DFT-LDA run on 1T-Se2Ti, freestanding sheet, 3-layer finished: cleavage energy = 0.32 J m⁻²